Formula & Space group & System & Method & Result \\
\hline
AsCaInO5 & P-1 & - & r2SCAN+U+rVV10 & density ρ 4.76 g/cc \\
Sr8Ru4WTeO24 & C2/m & - & r2SCAN meta-GGA & density ρ 6.13 g/cc; signed distance to the hull of all other phases (positive above) 27 meV per atom; E_coh 5.35 eV per atom \\
F4SnV & P63/mmc & - & r2SCAN+U+rVV10 & density ρ 5.11 g/cc; signed distance to the hull of all other phases (positive above) 218 meV per atom; DOS at the Fermi level 0.06 per eV per atom \\
CGeZn & P-3 & - & r2SCAN meta-GGA & density ρ 5.00 g/cc; signed distance to the hull of all other phases (positive above) 63 meV per atom; E_coh 4.26 eV per atom; DOS at the Fermi level 0.14 per eV per atom \\
Ni3P4W & Pmmn & no spin & r2SCAN+rVV10 & density ρ 7.71 g/cc; E_coh 5.00 eV per atom; DOS at the Fermi level 0.449 per eV per atom \\
Cd3IrO6 & P-31c & - & r2SCAN meta-GGA & density ρ 7.74 g/cc; E_coh 3.78 eV per atom \\
AgNaO2Xe & I41/amd & - & r2SCAN meta-GGA & density ρ 3.85 g/cc; signed distance to the hull of all other phases (positive above) 129 meV per atom; E_coh 2.46 eV per atom \\
Li2ReCl6 & P-31m & - & r2SCAN meta-GGA & density ρ 3.70 g/cc; E_coh 3.42 eV per atom \\